Cu2InBTeSe3 (space group P1, no. 1) / r²SCAN+SOC (remark: doubtful: it includes the strain energy of another functional's geometry) / energy of mixing from Cu2InBSe4 and Cu2InBTe4 in the I-4 structure 14.19 meV/atom